First-principles data

| Crystal | Space group | Theory | Result |
|---|---|---|---|
| HgBe4S5 | I-4m2 | PET-MAD-S 1.6+D3(BJ) (machine-learned potential) | elastic constant C44 38.65 GPa; Poisson's ratio (Hill average) 0.296; longitudinal speed of sound in a polycrystal 5.966 km/s; transverse speed of sound in a polycrystal 3.210 km/s; elastic Debye temperature 422.7 K |
| monoclinic Cu<sub>2</sub>ZnI<sub>3</sub>Cl | Cm, No. 8 | DFT-r2SCAN | mean electron mass 0.27 m_e |
| orthorhombic PtNi<sub>2</sub> | Cmcm, No. 63 | r²SCAN+rVV10 | computed band gap 0.00 eV |
| monoclinic Ga<sub>4</sub>SiGe<sub>3</sub>Te<sub>4</sub> | Cm, No. 8 | vdW-DF | energy of formation -0.27 eV/atom |